FeNi2 (space group C2/m) by r2SCAN meta-GGA → volume 11.0 Å³/atom
KCdSn (space group Imm2) by r2SCAN meta-GGA → states at Fermi level with spin-orbit coupling 0.21 per eV per atom
LaIrSi (space group P213) by r2SCAN meta-GGA → permittivity at 633 nm (ε1) 1.7, permittivity at 633 nm (ε2) 19
Hf4CuAu (space group P4/mmm) by r2SCAN meta-GGA → reflectance (450 nm) 51 %, reflectance (550 nm) 50 %, reflectance (633 nm) 49 %, reflectance (650 nm) 50 %
PdCuAl2 (space group P4/mmm) by r2SCAN meta-GGA → absorption of a small sphere in water (400 to 700 nm) 15 μm²/μm³, absorption of a small sphere in water (700 to 1350 nm) 7.9 μm²/μm³
TlGd2Cu3S5 (space group Cmcm) by r2SCAN meta-GGA → mean Bader basin volume (Tl) 28.9 Å³, mean Bader basin volume (Gd) 15.9 Å³, mean Bader basin volume (Cu) 13.8 Å³, mean Bader basin volume (S) 24.9 Å³
Cs2IrBr4Cl2 (space group I4/mmm) by r2SCAN+rVV10 → site moments (Ir) 0.54 μB, site moments (Br) 0.04 μB
K2PaTaO6 (space group P4mm) by HSE06 hybrid DFT → computed least direct gap 4.96 eV, computed band gap with spin-orbit coupling 4.77 eV, computed least direct gap with spin-orbit coupling 4.92 eV
Pb2HfS4 (space group Pbam) by r2SCAN+rVV10 shifted to the HSE06 gap → refractive index at long wavelengths 3.04, electronic permittivity 9.24, refractive index at 589 nm 3.55, birefringence at long wavelengths 0.258, birefringence at 589 nm 0.552, onset of direct absorption at 1 per μm 1.98 eV
Cs2LiGeCl5 (space group Cmc21) by r2SCAN+rVV10 → electron density of states mass 2.6 m_e, effective density of conduction states at 300 K 1.1e+20 per cm³, distance to the next conduction band 0.00 eV, hole mass 3.4 m_e, hole density of states mass 6.1 m_e, effective density of valence states at 300 K 3.8e+20 per cm³
KMnVS3 (space group Cmcm) by r2SCAN shifted to the HSE06 gap → refractive index at long wavelengths 2.92, electronic permittivity 8.53, refractive index at 589 nm 2.20, birefringence at long wavelengths 1.379, birefringence at 589 nm 1.471, onset of direct absorption at 1 per μm 1.26 eV
Ti6PtTe2 (space group P-62m) by r2SCAN meta-GGA → mean Bader basin volume (Ti) 12.6 Å³, mean Bader basin volume (Pt) 28.0 Å³, mean Bader basin volume (Te) 29.5 Å³
Rb2Ni2PtS4 (space group Fmmm) by r2SCAN meta-GGA → cohesive energy with spin-orbit coupling 3.91 eV/atom
La2Ag3ZnGa4 (space group P-4m2) by r2SCAN meta-GGA → wavelength (dip in reflectance) 400 nm, reflectance (dip in reflectance) 43 %
AgHg2AsO4 (space group Pbam) by r2SCAN meta-GGA → field gradient Vzz (Ag) 6.33 ×10²¹ V/m², field gradient's asymmetry (Ag) 0.16, field gradient Vzz (As) -3.30 ×10²¹ V/m², field gradient's asymmetry (As) 0.52, quadrupole coupling size (As) 24.8 MHz, highest NQR line (As) 12.9 MHz
Y4Mg3Ir (space group P4/mmm) by r2SCAN meta-GGA → net spin moment (with spin-orbit coupling) 0.43 μB per formula unit
Tl2PdI2Cl4 (space group C2/m) by r2SCAN+rVV10 → electron density of states mass 0.95 m_e, effective density of conduction states at 300 K 2.3e+19 per cm³, distance to the next conduction band 0.71 eV, hole mass 0.28 m_e, hole density of states mass 2.9 m_e, effective density of valence states at 300 K 1.2e+20 per cm³
NiIrGe (space group Pnma) by r2SCAN meta-GGA → electrons per atom (filled shells, Ni 3d) 8.9, band centre from the Fermi level (filled shells, Ni 3d) -1.92 eV, electrons per atom (filled shells, Ir 5d) 8.1, band centre from the Fermi level (filled shells, Ir 5d) -3.41 eV, electrons per atom (filled shells, Ge 4s) 1.4, band centre from the Fermi level (filled shells, Ge 4s) -10.37 eV
Y3Cu9Zn2 (space group Immm) by r2SCAN meta-GGA → reflectance (450 nm) 57 %, reflectance (550 nm) 61 %, reflectance (633 nm) 67 %, reflectance (650 nm) 68 %
La2MgMnSe5 (space group Cmc21) by r2SCAN meta-GGA → Neel temperature 34 K, mean field temperature 159 K, Curie Weiss temperature -166 K, magnon bandwidth 17 meV, fastest magnon speed 11 km/s
Nb2Ir2In (space group P4/mbm) by r2SCAN meta-GGA → field gradient Vzz (Nb) 14.2 ×10²¹ V/m², field gradient's asymmetry (Nb) 0.07, quadrupole coupling size (Nb) 110 MHz, highest NQR line (Nb) 18.3 MHz, field gradient Vzz (In) 1.81 ×10²¹ V/m², field gradient's asymmetry (In) 0.00
BaRuAl4 (space group Pmma) by r2SCAN meta-GGA → interband ε2 (3 eV) 14, interband ε2 (5 eV) 8.1
RhPd3 (space group I4/mmm) by r2SCAN meta-GGA → states at the Fermi level 0.87 per eV per atom
AgS2Cl (space group C2/m) by r2SCAN+rVV10 shifted to the HSE06 gap → refractive index at 589 nm (nearly perpendicular to the ac plane) 3.94, refractive index at 589 nm (at 9° from a) 3.34, refractive index at 589 nm (nearly perpendicular to the ab plane) 3.59
VW2Mo5 (space group I4/mmm) by r2SCAN meta-GGA → bulk modulus 277 GPa
RuRh2Pt6 (space group C2/m) by r2SCAN meta-GGA → computed band gap with spin-orbit coupling 0.00 eV
TiV2Co9 (space group P4/mmm) by r2SCAN meta-GGA → states at the Fermi level 0.77 per eV per atom
CaScO(AsO4) (space group C2/c) by r2SCAN meta-GGA → nearest neighbours (As–O) 1.69 Å, nearest neighbours (Sc–O) 1.97 Å, nearest neighbours (Ca–O) 2.17 Å
Ti5NbC3 (space group C2/m) by r2SCAN meta-GGA → shear modulus 119 GPa, Young's modulus 299 GPa, Poisson ratio 0.25, density 5.10 g/cm³, hydrostatic bulk modulus 202 GPa, universal anisotropy index 0.24
TlFeCrF6 (space group Cc) by r2SCAN+U → energy above hull 30 meV/atom, density 4.72 g/cm³, formation energy with spin-orbit coupling -2.610 eV/atom
SrMg3SiN4 (space group I41/a) by r2SCAN meta-GGA → bulk modulus 129 GPa
CsRbK2OI2 (space group I4mm) by r2SCAN+rVV10 → electron mass (in the ab plane) 0.36 m_e, electron mass (along c) 0.39 m_e